Calculated properties

With r2SCAN, we obtain for the (010) surface plane of MoP2 (space group Cmc21, No. 36) (22.5 Å thick layer) a work function Φ of 4.90 eV. Calculations on the (111) surface plane of β-Co (12.0 Å thick layer) with PBEsol yield a work function Φ of 5.14 eV. Experimentally, Co (fcc, Fm-3m) has a work function of 5 eV. With revPBE, we obtain for As substituting for S in a sheet of ZrS2 (under +1% of biaxial strain in its plane, 12.5% As) a work function Φ of 6.05 eV. With LDA, we obtain for the (110) surface plane of PtNiGeSi (space group Pmc21, No. 26) (9.1 Å thick layer) a work function Φ of 4.95 eV. Calculations on the (11-20) surface of Au2AgSn (space group P-6m2) (6.2 Å film) with LDA yield a work function Φ of 4.75 eV. Calculations on the (010) surface of Pt3Au2Ag (space group Amm2) (4.2 Å film) with PBEsol yield a work function Φ of 5.12 eV. With PBEsol, we obtain for a (110) surface slab of CuSe (thickness ≈ 8 Å, O substituted for the outermost Se) a work function Φ of 5.60 eV. Calculations on the (10-10) surface plane of Ag3In (space group P-3m1, No. 164) (10.4 Å thick layer) with PBEsol yield a work function Φ of 4.24 eV.